Calculated properties

Compound & Case & Functional & Remark & Result \\
\hline
interstitial H near the GeO$_2$/Ge(111) interface & d = 2.2 Å from interface 1 into a-GeO$_2$, bonding: 1 O (q = +1), 1 O (q = -1) & TASK & one site in one model; a metastable level in HSE06; the H stays a proton, with its electrons on the stack's own atoms; the same calculation in HSE06 missed its lab check & trap energy E$_T$ − E$_V$ for the +1/0 transition, referenced to the Ge valence band 0.68 eV \\
threefold-coordinated Ge atom with one dangling bond and three Ge neighbours, near the interface between SiO$_2$ and Ge(001) & 1.0 Å on the germanium side of interface no. 2 & HISS & one site in one model; the same calculation in HSE06 failed its lab check on Si and SiC & trap energy E$_T$ − E$_V$ for the 0/-1 transition, referenced to the Ge valence band 0.20 eV \\
interstitial H near the HfO$_2$/Ge(001) interface & depth 7.0 Å in Ge at interface 1 (top (001) Ge face against HfO$_2$), bonded to 2 Ge in charge state +1 and to 1 Ge in charge state -1 & HISS & one site in one model; a metastable level in HSE06; the same calculation in HSE06 missed its lab check & trap energy E$_T$ − E$_V$ for the +1/0 transition, referenced to the Ge valence band 0.71 eV; trap energy E$_T$ − E$_V$ for the 0/-1 transition, referenced to the Ge valence band 0.45 eV \\
an O vacancy with added 2 H near the interface of Al2O3 on Ge(001) & 0.4 Å into the amorphous Al2O3 from interface 1, the upper (001) face of Ge against Al2O3 & r²SCAN & one site in one model; one charge is only metastable; the passivant doesn't stay bonded at the defect; includes a wider rearrangement of the stack; the same calculation in HSE06 missed its lab check & trap energy E$_T$ − E$_V$ for the +1/0 transition, referenced to the Ge valence band -0.24 eV \\